| compound | system | functional | remark | result |
|---|---|---|---|---|
| non-crystalline 65SiO2-35SrO (mol%) | - | hybrid DFT (HSE06) | a learned potential made the glass | calculated gap with tail states 5.370 eV |
| non-crystalline 81.7ZnO-18.3In2O3 (mol%) | - | r²SCAN with HSE06's shift | a learned potential made the glass | refractive index at 633 nm 2.168 |
| non-crystalline Hf0.85Al0.15O1.573N0.235 | - | r²SCAN+rVV10 | a learned potential made the glass; this method failed its lab check; its conductivities tend to be low | Allen-Feldman thermal conductivity (100 K) 0.381 W/(m K); Allen-Feldman thermal conductivity (150 K) 0.530 W/(m K); Allen-Feldman thermal conductivity (200 K) 0.648 W/(m K); Allen-Feldman thermal conductivity (250 K) 0.737 W/(m K); Allen-Feldman thermal conductivity (400 K) 0.887 W/(m K); Allen-Feldman thermal conductivity (500 K) 0.935 W/(m K) |
| non-crystalline C72H28 (density 2.044 g/cm³) | - | r²SCAN+rVV10 | a learned potential made the glass; this method failed its lab check; its conductivities tend to be low | Allen-Feldman thermal conductivity at 300 K 1.29 W/(m K); thermal diffusivity at 300 K 0.710 mm²/s |
| amorphous Si89Al11 oxynitride with 85% N | - | r²SCAN+rVV10 | a learned potential made the glass; this method failed its lab check; its conductivities tend to be low | Allen-Feldman thermal conductivity (100 K) 0.501 W/(m K); Allen-Feldman thermal conductivity (150 K) 0.820 W/(m K); Allen-Feldman thermal conductivity (200 K) 1.07 W/(m K); Allen-Feldman thermal conductivity (250 K) 1.26 W/(m K); Allen-Feldman thermal conductivity (400 K) 1.59 W/(m K); Allen-Feldman thermal conductivity (500 K) 1.71 W/(m K) |
| non-crystalline 78TiO2-16HfO2-6ZrO2 (mol%) | - | r²SCAN with HSE06's shift | a learned potential made the glass | calculated Tauc gap 4.032 eV; refractive index at 633 nm 2.374 |
| non-crystalline 29.7Ga2O3-26.6In2O3-43.8ZnO (mol%) | - | r²SCAN+rVV10 | a learned potential made the glass; this method failed its lab check; its conductivities tend to be low | Allen-Feldman thermal conductivity (600 K) 0.833 W/(m K) |
| amorphous Sn63In29Ga8 oxide | - | r²SCAN+rVV10 | a learned potential made the glass | density 6.64 g/cm³ |
| non-crystalline 40.8In2O3-59.2SnO2 (mol%) | - | r²SCAN with HSE06's shift | a learned potential made the glass | refractive index at 633 nm 2.119 |
| non-crystalline 58.2SiO2-24.1B2O3-17.7Li2O (mol%) | - | r²SCAN+rVV10 | a learned potential made the glass | harmonic heat capacity (100 K) 0.315 J/(g K); harmonic heat capacity (150 K) 0.493 J/(g K); harmonic heat capacity (200 K) 0.646 J/(g K); harmonic heat capacity (250 K) 0.776 J/(g K); harmonic heat capacity (300 K) 0.886 J/(g K); harmonic heat capacity (400 K) 1.05 J/(g K) |
| non-crystalline Si40N40O20 | niobium incorporated on the silicon site, mean of the individual site values | hybrid DFT (HSE06) | this method missed its lab check in oxides; a learned potential made the glass | vertical level above valence band (charge -1 to 0) 2.19 eV; vertical level below conduction band (charge -1 to 0) 2.58 eV |
| amorphous Si86Zn14 oxide | - | r²SCAN+rVV10 | a learned potential made the glass | mean Born charge (O) -1.63 e; mean Born charge (Si) 3.22 e; mean Born charge (Zn) 1.86 e |